Calculated properties

Formula, Symmetry, Functional, Result
ordered InBr0.25Cl0.75, #31, r²SCAN+rVV10, exfoliation energy per unit area 16.8 meV Å⁻²; exfoliation energy 77 meV/atom; exfoliation energy from a more stable stacking 18.6 meV Å⁻²; monolayer ionization potential 5.56 eV; χ (monolayer) 2.41 eV
Ni3Bi2, P-3m1, r²SCAN+rVV10, exfoliation energy per unit area 37.1 meV Å⁻²; exfoliation energy 103 meV/atom; exfoliation energy from a more stable stacking 40.5 meV Å⁻²; monolayer density of states at the Fermi level 0.61 per eV per atom; single-layer work function Φ 3.64 eV
Zr5P2Te4, #166, r²SCAN+rVV10, exfoliation energy per unit area 23.5 meV Å⁻²; exfoliation energy 27 meV/atom; monolayer density of states at the Fermi level 0.25 per eV per atom; single-layer work function Φ 5.31 eV; layer thickness d (between outermost atomic centres) 17.23 Å
ordered SnSe0.5S1.5, #31, r²SCAN+rVV10, exfoliation energy per unit area 16.1 meV Å⁻²; exfoliation energy 64 meV/atom; vacuum potential jump across the isolated layer 0.18 eV
Ni5GeTe2, #139, r²SCAN+rVV10, exfoliation energy per unit area 29.6 meV Å⁻²; exfoliation energy 49 meV/atom; monolayer density of states at the Fermi level 0.52 per eV per atom; single-layer work function Φ 4.22 eV; layer thickness d (between outermost atomic centres) 6.74 Å
vanadium oxymonochloride (VOCl), #59, r²SCAN+U+rVV10, exfoliation energy per unit area 14.7 meV Å⁻²; exfoliation energy 31 meV/atom; monolayer ionization potential 6.67 eV; χ (monolayer) 5.07 eV
CrUSe4, #10, r²SCAN+rVV10, exfoliation energy per unit area 18.5 meV Å⁻²; exfoliation energy 77 meV/atom; monolayer ionization potential 6.26 eV
PaSe2S, #11, r²SCAN+rVV10, exfoliation energy per unit area 22.1 meV Å⁻²; exfoliation energy 59 meV/atom; monolayer density of states at the Fermi level 0.65 per eV per atom; single-layer work function Φ 5.24 eV; M_tot (monolayer) 0.27 μB per formula unit
MnSiTe3, #148, r²SCAN+rVV10, exfoliation energy per unit area 19.7 meV Å⁻²; exfoliation energy 80 meV/atom; monolayer density of states at the Fermi level 0.42 per eV per atom; single-layer work function Φ 5.15 eV
IrBr2Cl, C2/m, r²SCAN+rVV10, exfoliation energy per unit area 14.4 meV Å⁻²; exfoliation energy 61 meV/atom; exfoliation energy from a more stable stacking 14.8 meV Å⁻²
C7H7NO6Sr, #2, r²SCAN+rVV10, exfoliation energy per unit area 33.8 meV Å⁻²; exfoliation energy 49 meV/atom; exfoliation energy without layer relaxation 45.0 meV Å⁻²; monolayer ionization potential 6.02 eV
tungsten dioxydifluoride (WO2F2), #63, r²SCAN+rVV10, exfoliation energy per unit area 24.1 meV Å⁻²; exfoliation energy 72 meV/atom; monolayer ionization potential 9.13 eV
SrZrBr6, #12, r²SCAN+rVV10, exfoliation energy per unit area 12.0 meV Å⁻²; exfoliation energy 71 meV/atom; monolayer ionization potential 7.40 eV; χ (monolayer) 4.33 eV; layer thickness d (between outermost atomic centres) 3.78 Å
InCrTe3, #11, r²SCAN+rVV10, exfoliation energy per unit area 19.1 meV Å⁻²; exfoliation energy 57 meV/atom; monolayer ionization potential 5.30 eV
PtSe, #166, r²SCAN+rVV10, exfoliation energy per unit area 40.7 meV Å⁻²; exfoliation energy 124 meV/atom; monolayer density of states at the Fermi level 0.58 per eV per atom; single-layer work function Φ 5.18 eV; layer thickness d (between outermost atomic centres) 3.87 Å
C6H4BrHgNO2, #15, r²SCAN+rVV10, exfoliation energy per unit area 24.3 meV Å⁻²; exfoliation energy 41 meV/atom; monolayer ionization potential 5.64 eV; χ (monolayer) 2.47 eV
Ba2RhCu2, #166, r²SCAN+rVV10, exfoliation energy per unit area 39.6 meV Å⁻²; exfoliation energy 128 meV/atom; exfoliation energy from a more stable stacking 41.7 meV Å⁻²; monolayer density of states at the Fermi level 0.54 per eV per atom; single-layer work function Φ 2.81 eV
TiF4, I4/mmm, r²SCAN+rVV10, exfoliation energy per unit area 26.6 meV Å⁻²; exfoliation energy 80 meV/atom; monolayer ionization potential 11.38 eV; χ (monolayer) 7.58 eV
La2Ru, C2/m, r²SCAN+rVV10, exfoliation energy per unit area 62.2 meV Å⁻²; exfoliation energy 278 meV/atom; monolayer density of states at the Fermi level 0.62 per eV per atom; single-layer work function Φ 2.71 eV; layer thickness d (between outermost atomic centres) 4.03 Å
ScInSnF6, #156, r²SCAN+rVV10, exfoliation energy per unit area 17.2 meV Å⁻²; exfoliation energy 59 meV/atom; exfoliation energy without layer relaxation 22.9 meV Å⁻²; vacuum potential jump across the isolated layer 1.11 eV
Sr5Bi2Te2S6, #164, r²SCAN+rVV10, exfoliation energy per unit area 18.0 meV Å⁻²; exfoliation energy 19 meV/atom; monolayer ionization potential 5.91 eV
AuTe2F, #8, r²SCAN+rVV10, exfoliation energy per unit area 29.0 meV Å⁻²; exfoliation energy 133 meV/atom; vacuum potential jump across the isolated layer 1.37 eV; layer thickness d (between outermost atomic centres) 3.67 Å
CuNi(CN)4, Cmcm, r²SCAN+rVV10, exfoliation energy per unit area 14.5 meV Å⁻²; exfoliation energy 70 meV/atom; monolayer ionization potential 6.52 eV; χ (monolayer) 4.88 eV
Sn3F8, P21/c, r²SCAN+rVV10, exfoliation energy per unit area 20.6 meV Å⁻²; exfoliation energy 66 meV/atom; monolayer ionization potential 6.90 eV; χ (monolayer) 2.85 eV